First-principles data

With HSE06, we obtain for NbBiF$_{10}$ (#2) a computed energy gap of 4.94 eV.

With HSE06, we obtain for V$_{2}$UNa$_{3}$S$_{6}$ (#12) a computed energy gap of 1.43 eV.

With r2SCAN, we obtain for InAg$_{7}$Ba$_{2}$ (#115) a computed energy gap of 0.00 eV.

With HSE06, we obtain for Y₂MnRh₄P₃ (No. 115) a computed energy gap of 0.00 eV.

Calculations on K3P11 (Pbcn) with HSE06 yield a computed energy gap of 2.59 eV.

With HSE06, we obtain for GaCr$_{2}$Mo (#131) a computed energy gap of 0.00 eV.

Calculations on C$_{2}$H$_{7}$ClN$_{4}$O$_{4}$S (#2) with r2SCAN+rVV10 yield a computed energy gap of 3.56 eV.

Calculations on SrGaP (Pnma) with r2SCAN yield a computed energy gap of 0.00 eV.

Calculations on NaCuNiF6 (P-31c) with HSE06 yield a computed energy gap of 2.62 eV.

Calculations on ULiCsP$_{2}$S$_{8}$ (#167) with r2SCAN+rVV10 yield a computed energy gap of 0.97 eV.

With HSE06, we obtain for Na3In3HfS8 (R-3m) a computed energy gap of 2.38 eV.

With r2SCAN, we obtain for LiTl3Zr2S6 (C2/m) a computed energy gap of 1.26 eV.

With r2SCAN+rVV10, we obtain for Tl$_{2}$LiCsCl$_{8}$ (#155) a computed energy gap of 2.58 eV.

Calculations on Cr$_{2}$PdKO$_{8}$ (#147) with HSE06 yield a computed energy gap of 1.63 eV.

With HSE06, we obtain for Sn$_{2}$KI$_{5}$ (#140) a computed energy gap of 2.00 eV.

Calculations on Zn$_{3}$Pd$_{2}$Sc$_{2}$ (#12) with r2SCAN yield a computed energy gap of 0.00 eV.

Calculations on CaAt$_{2}$ (#164) with HSE06 yield a computed energy gap of 3.82 eV.

Calculations on HfMn (Pm-3m) with r2SCAN yield a computed energy gap of 0.00 eV.

Calculations on Cd$_{4}$Te$_{3}$Se (#215) with HSE06 yield a computed energy gap of 1.44 eV.

With HSE06, we obtain for Rh$_{9}$Y$_{2}$La (#166) a computed energy gap of 0.00 eV.

With HSE06, we obtain for Au$_{6}$RuHf$_{2}$ (#12) a computed energy gap of 0.00 eV.

With HSE06, we obtain for IrY$_{3}$I$_{3}$ (#11) a computed energy gap of 0.00 eV.

Calculations on CoGeB$_{2}$O$_{6}$ (#148) with HSE06 yield a computed energy gap of 4.96 eV.

With HSE06, we obtain for InSbS$_{2}$ (#166) a computed energy gap of 0.00 eV.